Simulation summary

## bare Ag(111) surface, ordered monolayer of the carboxylic acid C12H24O2 (R-COOH → RCOO* + ½ H2, R = undecyl), 5.56 molecules per nm², 2 per cell
r2SCAN+rVV10 on rev-vdW-DF2 geometries results
remark: not checked against measurements
reaction energy per molecule (from the uncoated surface and the gas, negative if favourable): -1.38 eV
work function of the uncoated surface: 4.53 eV

## bare Ta(110), ordered monolayer of the carboxylic acid C12H24O2 (R-COOH → RCOO* + ½ H2, R = undecyl), 5.21 molecules per nm², 2 per cell
BEEF-vdW on rev-vdW-DF2 geometries results
remark: not checked against measurements; a carboxylate has bent over, and binds through its carbon too
reaction energy per molecule (from the uncoated surface and the gas, negative if favourable): -3.22 eV

## bare tetragonal SrTiO3(001), TiO2-ended, ordered monolayer of the amine C12H27N (R-NH2 → RNH2*, R = dodecyl), 4.95 molecules per nm², 3 per cell
BEEF-vdW on rev-vdW-DF2 geometries results
remark: not checked against measurements
reaction energy per molecule (from the uncoated surface and the gas, negative if favourable): -1.57 eV

## (001) face of bare monoclinic HfO₂, ordered monolayer of the thiol C6HF5S (R-SH → RS* + H*, R = pentafluorophenyl, H* on a surface anion), 3.79 molecules per nm², 2 per cell
rev-vdW-DF2 results
remark: not checked against measurements; the surface may rebuild to a lower form
reaction energy per molecule (from the uncoated surface and the gas, negative if favourable): -1.71 eV
reaction energy per area (from the uncoated surface and the gas, negative if favourable): -6.5 eV/nm²

## bare GaN(10-10), ordered monolayer of the amine C18H39N (R-NH2 → RNH2*, R = octadecyl), 3.04 molecules per nm², 1 per cell
rev-vdW-DF2 results
remark: not checked against measurements; protons moved, so the layer isn't quite the equation's product
reaction energy per molecule (from the uncoated surface and the gas, negative if favourable): -3.44 eV
reaction energy per area (from the uncoated surface and the gas, negative if favourable): -10.5 eV/nm²

## bare Ru(10-10) surface, ordered monolayer of the carboxylic acid C9H18O2 (R-COOH → RCOO* + ½ H2, R = octyl), 4.36 molecules per nm², 1 per cell
BEEF-vdW on rev-vdW-DF2 geometries results
remark: not checked against measurements
reaction energy per molecule (from the uncoated surface and the gas, negative if favourable): -2.07 eV
work function of the uncoated surface: 4.96 eV

## bare (0001)-oriented α-Al₂O₃ substrate, ordered monolayer of the phosphonic acid C6H2F5O3P (R-PO(OH)2 → RPO3H* + H*, R = pentafluorophenyl, H* on a surface anion), 2.56 molecules per nm², 1 per cell
optB88-vdW on rev-vdW-DF2 geometries results
remark: not checked against measurements; protons moved, so the layer isn't quite the equation's product; includes a rearrangement of the surface
reaction energy per molecule (from the uncoated surface and the gas, negative if favourable): -4.96 eV

## bare Co(0001) surface, ordered monolayer of the carboxylic acid C13H10O2 (R-COOH → RCOO* + ½ H2, R = biphenyl-4-yl), 3.81 molecules per nm², 2 per cell
optB88-vdW on rev-vdW-DF2 geometries results
remark: not checked against measurements
reaction energy per molecule (from the uncoated surface and the gas, negative if favourable): -2.04 eV

## bare Al(111) surface, ordered monolayer of the phosphonic acid C6H2F5O3P (R-PO(OH)2 → RPO3H* + ½ H2, R = pentafluorophenyl), 2.9 molecules per nm², 1 per cell
rev-vdW-DF2 results
remark: not checked against measurements; a thicker slab binds a little more weakly
reaction energy per molecule (from the uncoated surface and the gas, negative if favourable): -2.70 eV
reaction energy per area (from the uncoated surface and the gas, negative if favourable): -7.8 eV/nm²

## pristine MgO(100), ordered monolayer of the carboxylic acid C5H10O2 (R-COOH → RCOO* + H*, R = butyl, H* on a surface anion), 3.79 molecules per nm², 1 per cell
r2SCAN+rVV10 on rev-vdW-DF2 geometries results
remark: not checked against measurements
reaction energy per molecule (from the uncoated surface and the gas, negative if favourable): -1.85 eV

## bare Ir(111) surface, ordered monolayer of the carboxylic acid C9H18O2 (R-COOH → RCOO* + ½ H2, R = octyl), 4.49 molecules per nm², 2 per cell
optB88-vdW on rev-vdW-DF2 geometries results
remark: not checked against measurements; a thicker slab probably binds a little more strongly
reaction energy per molecule (from the uncoated surface and the gas, negative if favourable): -1.67 eV

## pristine NiAl(110), ordered monolayer of the amine C10H6F17N (R-NH2 → RNH2*, R = 1H,1H,2H,2H-perfluorodecyl), 3.46 molecules per nm², 2 per cell
optB88-vdW on rev-vdW-DF2 geometries results
remark: not checked against measurements
reaction energy per molecule (from the uncoated surface and the gas, negative if favourable): -2.01 eV

## bare Nb(110) surface, ordered monolayer of the amine C4H11N (R-NH2 → RNH2*, R = butyl), 5.21 molecules per nm², 2 per cell
optB88-vdW on rev-vdW-DF2 geometries results
remark: not checked against measurements
reaction energy per molecule (from the uncoated surface and the gas, negative if favourable): -1.22 eV

## bare (010) facet of the β polymorph of Ga₂O₃, ordered monolayer of the thiol C4H10S (R-SH → RS* + H*, R = butyl, H* on a surface anion), 1.46 molecules per nm², 1 per cell
r2SCAN+rVV10 on rev-vdW-DF2 geometries results
remark: not checked against measurements; the uncoated surface has a lower, rebuilt form
reaction energy per molecule (from the uncoated surface and the gas, negative if favourable): -3.30 eV

## bare Pt(111) surface, ordered monolayer of the amine C4H11N (R-NH2 → RNH2*, R = butyl), 5 molecules per nm², 1 per cell
optB88-vdW on rev-vdW-DF2 geometries results
remark: not checked against measurements
reaction energy per molecule (from the uncoated surface and the gas, negative if favourable): -1.34 eV

## bare Mo(110) surface, ordered monolayer of the carboxylic acid C12H25NO2 (R-COOH → RCOO* + ½ H2, R = 11-aminoundecyl), 4.77 molecules per nm², 1 per cell
rev-vdW-DF2 results
remark: not checked against measurements; a carboxylate has bent over, and binds through its carbon too
reaction energy per molecule (from the uncoated surface and the gas, negative if favourable): -3.27 eV
reaction energy per area (from the uncoated surface and the gas, negative if favourable): -15.6 eV/nm²

## bare θ-TaN(0001), Ta termination, ordered monolayer of the thiol C4H10S (R-SH → RS* + ½ H2, R = butyl), 3.84 molecules per nm², 2 per cell
optB88-vdW on rev-vdW-DF2 geometries results
remark: not checked against measurements; the uncoated surface has a lower, rebuilt form
reaction energy per molecule (from the uncoated surface and the gas, negative if favourable): -3.23 eV

## rutile GeO₂, clean (110) surface, ordered monolayer of the sulfonic acid C12H26O3S (R-SO3H → RSO3* + H*, R = dodecyl, H* on a surface anion), 3.74 molecules per nm², 2 per cell
BEEF-vdW on rev-vdW-DF2 geometries results
remark: not checked against measurements; sensitive to the slab's thickness
reaction energy per molecule (from the uncoated surface and the gas, negative if favourable): -2.17 eV

## bare wurtzite ZnO(10-10), ordered monolayer of the alcohol C10H5F17O (R-OH → RO* + H*, R = 1H,1H,2H,2H-perfluorodecyl, H* on a surface anion), 2.98 molecules per nm², 1 per cell
rev-vdW-DF2 results
remark: not checked against measurements; protons moved, so the layer isn't quite the equation's product
reaction energy per molecule (from the uncoated surface and the gas, negative if favourable): -1.98 eV
reaction energy per area (from the uncoated surface and the gas, negative if favourable): -5.9 eV/nm²

## (-111) face of bare monoclinic ZrO₂, ordered monolayer of the carboxylic acid C8H8O2 (R-COOH → RCOO* + H*, R = benzyl, H* on a surface anion), 2.25 molecules per nm², 1 per cell
optB88-vdW on rev-vdW-DF2 geometries results
remark: not checked against measurements
reaction energy per molecule (from the uncoated surface and the gas, negative if favourable): -3.21 eV

## bare Re(0001) surface, ordered monolayer of the thiol C18H38S (R-SH → RS* + ½ H2, R = octadecyl), 4.36 molecules per nm², 2 per cell
rev-vdW-DF2 results
remark: not checked against measurements
reaction energy per molecule (from the uncoated surface and the gas, negative if favourable): -3.56 eV
reaction energy per area (from the uncoated surface and the gas, negative if favourable): -15.5 eV/nm²
work function of the uncoated surface: 5.27 eV

## Si(111), with one OH on each top Si atom, ordered monolayer of the aminosilane C8H21NSi (O-H* + R-SiMe2(NMe2) → O-SiMe2R* + HNMe2, R = butyl), 3.13 molecules per nm², 2 per cell
optB88-vdW on rev-vdW-DF2 geometries results
remark: not checked against measurements
reaction energy per molecule (from the uncoated surface and the gas, negative if favourable): -0.92 eV

## bare Au(111) surface, ordered monolayer of the carboxylic acid C11H5F17O2 (R-COOH → RCOO* + ½ H2, R = 1H,1H,2H,2H-perfluorodecyl), 2.29 molecules per nm², 1 per cell
rev-vdW-DF2 results
remark: not checked against measurements; without the herringbone reconstruction
reaction energy per molecule (from the uncoated surface and the gas, negative if favourable): -0.34 eV
reaction energy per area (from the uncoated surface and the gas, negative if favourable): -0.8 eV/nm²
work function of the uncoated surface: 5.48 eV

## bare RuO2(110), ordered monolayer of the thiol C4H10S (R-SH → RS* + H*, R = butyl, H* on a surface anion), 5.1 molecules per nm², 2 per cell
optB88-vdW on rev-vdW-DF2 geometries results
remark: not checked against measurements; r2SCAN+rVV10's magnetism here may be an artefact; without spin, though the layer may be magnetic
reaction energy per molecule (from the uncoated surface and the gas, negative if favourable): -2.26 eV

## bare Rh(111) surface, ordered monolayer of the phosphonic acid C11H25O4P (R-PO(OH)2 → RPO3H* + ½ H2, R = 11-hydroxyundecyl), 4.02 molecules per nm², 1 per cell
r2SCAN+rVV10 on rev-vdW-DF2 geometries results
remark: not checked against measurements
reaction energy per molecule (from the uncoated surface and the gas, negative if favourable): -2.74 eV
work function of the uncoated surface: 5.25 eV

## bare Ni(111) surface, ordered monolayer of the thiol C18H38S (R-SH → RS* + ½ H2, R = octadecyl), 3.85 molecules per nm², 1 per cell
r2SCAN+rVV10 on rev-vdW-DF2 geometries results
remark: not checked against measurements
reaction energy per molecule (from the uncoated surface and the gas, negative if favourable): -3.22 eV
work function of the uncoated surface: 5.00 eV

## hydroxylated rutile SnO2(110), with 4.7 terminal OH and 4.7 bridging OH per nm², ordered monolayer of the aminosilane C8H21NSi (O-H* + R-SiMe2(NMe2) → O-SiMe2R* + HNMe2, R = butyl), 3.11 molecules per nm², 2 per cell
optB88-vdW on rev-vdW-DF2 geometries results
remark: not checked against measurements; sensitive to the slab's thickness
reaction energy per molecule (from the uncoated surface and the gas, negative if favourable): -0.79 eV

## pristine TiN(100), ordered monolayer of the phosphonic acid C12H24F3O3P (R-PO(OH)2 → RPO3H* + ½ H2, R = 12,12,12-trifluorododecyl), 3.74 molecules per nm², 1 per cell
r2SCAN+rVV10 on rev-vdW-DF2 geometries results
remark: not checked against measurements
reaction energy per molecule (from the uncoated surface and the gas, negative if favourable): -4.33 eV
work function of the uncoated surface: 2.80 eV

## bare Pd(111) surface, ordered monolayer of the phosphonic acid C10H6F17O3P (R-PO(OH)2 → RPO3H* + ½ H2, R = 1H,1H,2H,2H-perfluorodecyl), 3.05 molecules per nm², 1 per cell
r2SCAN+rVV10 on rev-vdW-DF2 geometries results
remark: not checked against measurements; r2SCAN+rVV10's magnetism here may be an artefact
reaction energy per molecule (from the uncoated surface and the gas, negative if favourable): -2.10 eV
work function of the uncoated surface: 5.34 eV

## pristine AlN(10-10), ordered monolayer of the phosphonic acid C12H11O3P (R-PO(OH)2 → RPO3H* + H*, R = biphenyl-4-yl, H* on a surface anion), 4.32 molecules per nm², 2 per cell
optB88-vdW on rev-vdW-DF2 geometries results
remark: not checked against measurements; protons moved, so the layer isn't quite the equation's product; the molecules pull a cation off the surface, and may etch it
reaction energy per molecule (from the uncoated surface and the gas, negative if favourable): -6.60 eV

## bare W(110) surface, ordered monolayer of the sulfonic acid C18H38O3S (R-SO3H → RSO3* + ½ H2, R = octadecyl), 4.72 molecules per nm², 1 per cell
r2SCAN+rVV10 on rev-vdW-DF2 geometries results
remark: not checked against measurements
reaction energy per molecule (from the uncoated surface and the gas, negative if favourable): -4.23 eV
work function of the uncoated surface: 5.02 eV

## bare Cu(110) surface, ordered monolayer of the thiol C4H10S (R-SH → RS* + ½ H2, R = butyl), 4.46 molecules per nm², 2 per cell
r2SCAN+rVV10 on rev-vdW-DF2 geometries results
remark: not checked against measurements; without the metal adatoms that real thiolates bind; a thicker slab binds a little more weakly
reaction energy per molecule (from the uncoated surface and the gas, negative if favourable): -2.03 eV